crystal & symmetry & case & method & uniaxial normal stress (compression negative) [GPa] \\
\hline
Hg$_{4}$ZnSeTe$_{4}$ & R3m, No. 160 & uniaxially strained by +1% along [0001] & GAM & 0.451 \\